Simulation summary

Within DFT-HSE06, K₂MgGeSe₄ (I4̄2m) (+3.6% biaxial strain in (110), no Poisson relaxation) is found to have a theoretical smallest direct gap of 2.989 eV.

In3GaAl2N6 (P3m1) was studied in DD-r²SCANH, where its theoretical smallest direct gap equals 1.966 eV.